fluorine incorporated in place of oxygen in an amorphous oxide of In, Ga and Zn in the atomic ratio 1:3:2, fourfold O site in the pristine host, with Ga at 1.89 Å and Zn at 1.99, 1.99 and 2.00 Å
functional: DD-PBE0
remark: a learned potential made the glass; not checked against measurements; one site in one model; one of its charges may have a lower form; the ion has left its site, so it's more like an interstitial near a neutral vacancy; includes a lasting rearrangement of the glass
transition level (+/−) below E_c: -0.28 eV

Cl occupying the oxygen site in a-InGaZnO4, O site, original bond lengths 1.86 Å (Ga), 1.97 Å (Zn), 2.21 Å (In)
functional: r²SCAN
remark: a learned potential made the glass; not checked against measurements; one site in one model; one of its charges may have a lower form; includes a lasting rearrangement of the glass; in a larger cell the conduction band may take its electrons
transition level (+/−) below E_c: -0.84 eV